Simulation summary

crystal & symmetry & method & enthalpy of formation [eV/atom] \\
\hline
Sb$_{8}$Ti$_{5}$ & I4$_{1}$22 & DFT-r2SCAN & -0.44 \\
Fr$_{2}$GeLi$_{2}$O$_{4}$ & P-1 & DFT-r2SCAN & -1.92 \\
ClF$_{4}$Rb & C2/c & DFT-r2SCAN & -1.55 \\
AtMnSe & Pmmn & r²SCAN+rVV10 & -0.58 \\
PbZnBP2O9 & P-1 & DFT-r2SCAN & -2.08 \\
Co$_{4}$La$_{3}$Sn$_{4}$ & C2/m & DFT-r2SCAN & -0.36 \\
C$_{10}$H$_{18}$BaN$_{2}$O$_{18}$ & C2/m & r²SCAN+rVV10 & -1.04 \\
C$_{6}$Cs$_{2}$N$_{6}$RuZn & Fm-3m & DFT-r2SCAN & -0.25 \\